At the HSE06 + SOC level, In0.1875Ga0.8125As0.625Sb0.375/In0.0625Al0.9375As on InP(110) shows a conduction band discontinuity ΔEc (positive if higher in In0.0625Al0.9375As) of 0.476 eV, a valence band discontinuity ΔEv (positive if higher in In0.1875Ga0.8125As0.625Sb0.375) of 0.766 eV, a calculated band gap of In0.1875Ga0.8125As0.625Sb0.375 of 0.555 eV and a calculated band gap of In0.0625Al0.9375As of 1.80 eV.
According to a dielectric-dependent hybrid + SOC, the NaSbO3/AgTaO3 heterojunction grown on SrTiO3(001) (remark: this method failed a lab check: barrier for electrons) has a conduction band discontinuity ΔEc (positive if higher in AgTaO3) of 1.29 eV.
According to HSE06 + SOC, the Ga0.6875Al0.3125As/ZnSe heterojunction grown on GaAs(110) (remark: this method failed a lab check: barrier for electrons) has a conduction band discontinuity ΔEc (positive if higher in ZnSe) of -0.226 eV.
According to HSE06 + SOC, the Cd0.4375Zn0.5625Se/MgTe0.25Se0.75 heterojunction grown on InP(001) has a conduction band discontinuity ΔEc (positive if higher in MgTe0.25Se0.75) of 0.916 eV, a valence band discontinuity ΔEv (positive if higher in Cd0.4375Zn0.5625Se) of 0.143 eV, a calculated band gap of Cd0.4375Zn0.5625Se of 1.78 eV and a calculated band gap of MgTe0.25Se0.75 of 2.84 eV.
According to HSE06 + SOC, the Ga0.125In0.875As/AlSb heterojunction grown on GaSb(110) has a conduction band discontinuity ΔEc (positive if higher in AlSb) of 1.46 eV, a valence band discontinuity ΔEv (positive if higher in Ga0.125In0.875As) of -0.200 eV, a calculated band gap of Ga0.125In0.875As of 0.177 eV and a calculated band gap of AlSb of 1.43 eV.
At the HSE06 + SOC level, the Ga0.6875In0.3125As/GaSb0.125As0.875 heterojunction grown on In0.375Al0.625As(001) shows a conduction band discontinuity ΔEc (positive if higher in GaSb0.125As0.875) of 0.188 eV, a valence band discontinuity ΔEv (positive if higher in Ga0.6875In0.3125As) of -0.172 eV, a calculated band gap of Ga0.6875In0.3125As of 0.719 eV and a calculated band gap of GaSb0.125As0.875 of 0.734 eV.
At the HSE06 + SOC level, the Ga0.0625In0.9375As/In0.25Al0.75As0.25Sb0.75 heterojunction grown on In0.875Al0.125As(110) shows a conduction band discontinuity ΔEc (positive if higher in In0.25Al0.75As0.25Sb0.75) of 1.21 eV, a valence band discontinuity ΔEv (positive if higher in Ga0.0625In0.9375As) of -0.286 eV, a calculated band gap of Ga0.0625In0.9375As of 0.333 eV and a calculated band gap of In0.25Al0.75As0.25Sb0.75 of 1.26 eV.
At the HSE06 + SOC level, the Al0.625Ga0.375As0.5Sb0.5/InP heterojunction grown on InP(001) shows a conduction band discontinuity ΔEc (positive if higher in InP) of -0.733 eV, a valence band discontinuity ΔEv (positive if higher in Al0.625Ga0.375As0.5Sb0.5) of 0.560 eV, a calculated band gap of Al0.625Ga0.375As0.5Sb0.5 of 1.56 eV and a calculated band gap of InP of 1.38 eV.
At the HSE06 + SOC level, In0.5625Al0.0625Ga0.375As/In0.6875Al0.3125P on InP(001) shows a conduction band discontinuity ΔEc (positive if higher in In0.6875Al0.3125P) of 0.684 eV, a valence band discontinuity ΔEv (positive if higher in In0.5625Al0.0625Ga0.375As) of 0.459 eV, a calculated band gap of In0.5625Al0.0625Ga0.375As of 0.691 eV and a calculated band gap of In0.6875Al0.3125P of 1.83 eV.
According to HSE06 + SOC, the GaSb/InP heterojunction grown on InAs0.03P0.97(110) has a conduction band discontinuity ΔEc (positive if higher in InP) of -0.345 eV, a valence band discontinuity ΔEv (positive if higher in GaSb) of 1.32 eV, a calculated band gap of GaSb of 0.400 eV and a calculated band gap of InP of 1.37 eV.
At the HSE06 + SOC level, In0.5625Al0.0625Ga0.375As/In0.4375Al0.4375Ga0.125As on InP(001) shows a conduction band discontinuity ΔEc (positive if higher in In0.4375Al0.4375Ga0.125As) of 0.419 eV, a valence band discontinuity ΔEv (positive if higher in In0.5625Al0.0625Ga0.375As) of 0.183 eV, a calculated band gap of In0.5625Al0.0625Ga0.375As of 0.691 eV and a calculated band gap of In0.4375Al0.4375Ga0.125As of 1.29 eV.
According to a dielectric-dependent hybrid + SOC, the KNbO3/KTaO3 heterojunction grown on SrTiO3(001) (remark: this method failed a lab check: barrier for electrons) has a conduction band discontinuity ΔEc (positive if higher in KTaO3) of 0.672 eV.
At the a dielectric-dependent hybrid + SOC level, the β-Ga1.75In0.25O3/β-AlGaO3 heterojunction grown on β-Ga2O3(010) shows a conduction band discontinuity ΔEc (positive if higher in β-AlGaO3) of 1.29 eV, a calculated band gap of β-Ga1.75In0.25O3 of 4.85 eV and a calculated band gap of β-AlGaO3 of 6.12 eV.
At the HSE06 + SOC level, the In0.5Ga0.5As0.9375Sb0.0625/Al0.75Ga0.25As0.3125Sb0.6875 heterojunction grown on InP(001) shows a conduction band discontinuity ΔEc (positive if higher in Al0.75Ga0.25As0.3125Sb0.6875) of 0.949 eV, a valence band discontinuity ΔEv (positive if higher in In0.5Ga0.5As0.9375Sb0.0625) of -0.219 eV, a calculated band gap of In0.5Ga0.5As0.9375Sb0.0625 of 0.562 eV and a calculated band gap of Al0.75Ga0.25As0.3125Sb0.6875 of 1.29 eV.
At the a dielectric-dependent hybrid + SOC level, the β-Al0.5In0.25Ga1.25O3/β-In0.25Al0.75GaO3 heterojunction grown on β-Al0.75Ga1.25O3(−201) shows a conduction band discontinuity ΔEc (positive if higher in β-In0.25Al0.75GaO3) of 0.254 eV, a calculated band gap of β-Al0.5In0.25Ga1.25O3 of 5.25 eV and a calculated band gap of β-In0.25Al0.75GaO3 of 5.62 eV.
At the a dielectric-dependent hybrid + SOC level, the β-Ga1.5Al0.5O3/β-Ga0.5Al1.5O3 heterojunction grown on β-Al0.25Ga1.75O3(010) shows a conduction band discontinuity ΔEc (positive if higher in β-Ga0.5Al1.5O3) of 0.993 eV, a calculated band gap of β-Ga1.5Al0.5O3 of 5.51 eV and a calculated band gap of β-Ga0.5Al1.5O3 of 6.71 eV.
According to HSE06 + SOC, the Al0.125In0.875As/Al0.75In0.25Sb heterojunction grown on Al0.125In0.875As(001) has a conduction band discontinuity ΔEc (positive if higher in Al0.75In0.25Sb) of 1.12 eV, a valence band discontinuity ΔEv (positive if higher in Al0.125In0.875As) of -0.538 eV, a calculated band gap of Al0.125In0.875As of 0.567 eV and a calculated band gap of Al0.75In0.25Sb of 1.14 eV.
According to HSE06 + SOC, Si0.1875Ge0.8125/Si0.96875Ge0.03125 on Si(001) has a conduction band discontinuity ΔEc (positive if higher in Si0.96875Ge0.03125) of -0.291 eV, a valence band discontinuity ΔEv (positive if higher in Si0.1875Ge0.8125) of 0.818 eV, a calculated band gap of Si0.1875Ge0.8125 of 0.571 eV and a calculated band gap of Si0.96875Ge0.03125 of 1.10 eV.
According to HSE06 + SOC, the In0.3125Ga0.6875As0.75Sb0.25/AlSb0.875As0.125 heterojunction grown on InP(001) has a conduction band discontinuity ΔEc (positive if higher in AlSb0.875As0.125) of 0.742 eV, a valence band discontinuity ΔEv (positive if higher in In0.3125Ga0.6875As0.75Sb0.25) of -0.0606 eV, a calculated band gap of In0.3125Ga0.6875As0.75Sb0.25 of 0.495 eV and a calculated band gap of AlSb0.875As0.125 of 1.18 eV.
According to HSE06 + SOC, Si0.71875Ge0.28125/Ge on Si0.625Ge0.375(001) has a conduction band discontinuity ΔEc (positive if higher in Ge) of 0.402 eV, a valence band discontinuity ΔEv (positive if higher in Si0.71875Ge0.28125) of -0.712 eV, a calculated band gap of Si0.71875Ge0.28125 of 0.959 eV and a calculated band gap of Ge of 0.649 eV.
At the a dielectric-dependent hybrid + SOC level, the β-Ga1.75Al0.25O3/β-Ga0.5Al1.5O3 heterojunction grown on β-Al1.25Ga0.75O3(010) shows a conduction band discontinuity ΔEc (positive if higher in β-Ga0.5Al1.5O3) of 1.31 eV, a calculated band gap of β-Ga1.75Al0.25O3 of 5.50 eV and a calculated band gap of β-Ga0.5Al1.5O3 of 7.00 eV.
According to HSE06 + SOC, the Si/Ge0.75Si0.25 heterojunction grown on Si0.625Ge0.375(001) has a conduction band discontinuity ΔEc (positive if higher in Ge0.75Si0.25) of 0.508 eV, a valence band discontinuity ΔEv (positive if higher in Si) of -0.593 eV, a calculated band gap of Si of 0.875 eV and a calculated band gap of Ge0.75Si0.25 of 0.790 eV.
At the HSE06 + SOC level, the CdSe/ZnTe0.6875Se0.3125 heterojunction grown on ZnTe(001) shows a conduction band discontinuity ΔEc (positive if higher in ZnTe0.6875Se0.3125) of 0.926 eV, a valence band discontinuity ΔEv (positive if higher in CdSe) of -0.665 eV, a calculated band gap of CdSe of 1.38 eV and a calculated band gap of ZnTe0.6875Se0.3125 of 1.64 eV.
According to HSE06 + SOC, In0.75Al0.25As/AlAs0.1875Sb0.8125 on In0.75Al0.25As(001) has a conduction band discontinuity ΔEc (positive if higher in AlAs0.1875Sb0.8125) of 0.855 eV, a valence band discontinuity ΔEv (positive if higher in In0.75Al0.25As) of -0.342 eV, a calculated band gap of In0.75Al0.25As of 0.851 eV and a calculated band gap of AlAs0.1875Sb0.8125 of 1.36 eV.